Calculated properties

[TASK] C at the Si site with added H near the SiO2/Si(001) interface, interface structure 3, Si side of interface 1, d = 3.6 Å (remark: one site in one model; shallow levels aren't counted): charge state of lowest formation energy with E_F at the silicon valence band edge = 0.00 e, stable charge state at the Si CBM = -1 e